Simulation summary

[DFT-r2SCAN] gold antimonide Au8Sb, slab model of the (110) surface, about 13 Å thick: density of states N(E) averaged over approximately EF ± 0.2 eV = 0.370 states/eV per atom
[DFT-PBEsol] lutetium iron silicide LuFe2Si2 [I4/mmm], (100) facet, 5.8 Å film: density of states N(E) averaged over approximately EF ± 0.2 eV = 1.173 states/eV per atom, spin polarization around the Fermi energy = -45.26 %, largest atomic spin magnetic moment = 1.370 μB
[HSEsol] Y2CoZn intermetallic [P4/mmm]: density of states N(E) averaged over approximately EF ± 0.2 eV = 0.439 states/eV per atom, spin polarization around the Fermi energy = 12.55 %, largest atomic spin magnetic moment = 1.656 μB
[HISS] NiCu2Al intermetallic [R3m]: density of states N(E) averaged over approximately EF ± 0.2 eV = 0.229 states/eV per atom, mean carrier speed at the Fermi energy = 9.610 10⁵ m/s
[DFT-HSE06] CrAl intermetallic [P4/nmm], (110) facet, 12.6 Å film: density of states N(E) averaged over approximately EF ± 0.2 eV = 0.381 states/eV per atom
[DFT-HSE06] WIrCo2 intermetallic, slab model of the (010) surface, about 9 Å thick ({10-10} on the underlying hexagonal axes), with Rh for the outermost Ir: density of states N(E) averaged over approximately EF ± 0.2 eV = 0.424 states/eV per atom, spin polarization around the Fermi energy = -20.36 %, largest atomic spin magnetic moment = 1.819 μB
[DFT-PBEsol] LiO3 [Imm2], (010) surface, 9.9 Å film: density of states N(E) averaged over approximately EF ± 0.2 eV = 0.193 states/eV per atom
[r²SCAN+D3(BJ)-ATM] SrCa2MgAu4 intermetallic [R-3m], (10-10) facet, 4.3 Å film: density of states N(E) averaged over approximately EF ± 0.2 eV = 0.514 states/eV per atom